Simulation summary

Within DFT-r2SCAN, Sc2GaSn3 (I41/amd) is found to have a resistivity times mean free path along worst axis of 37.7 ×10⁻¹⁶ Ω m².

Within DFT-r2SCAN, LaRh6Ge3As (P-6m2) is found to have a resistivity times mean free path along worst axis of 24.7 ×10⁻¹⁶ Ω m².

Within DFT-r2SCAN, Mn2CuSn2 (Pmma) is found to have a resistivity times mean free path along worst axis of 39.3 ×10⁻¹⁶ Ω m².

Ca2Rh4CuSb3 (P-4m2) was studied in DFT-r2SCAN, where its resistivity times mean free path along worst axis equals 21.6 ×10⁻¹⁶ Ω m².

Within DFT-r2SCAN, Nb6Mo5Ir (Immm) is found to have a resistivity times mean free path along worst axis of 10.7 ×10⁻¹⁶ Ω m².

Within DFT-r2SCAN, Ir2ZnAl8 (C2/m) is found to have a resistivity times mean free path along worst axis of 28.3 ×10⁻¹⁶ Ω m².

Sc3NiAg (Fmmm) was studied in DFT-r2SCAN, where its resistivity times mean free path along worst axis equals 26.2 ×10⁻¹⁶ Ω m².

Within DFT-r2SCAN, Na3B20 (Cmmm) is found to have a resistivity times mean free path along worst axis of 62.2 ×10⁻¹⁶ Ω m².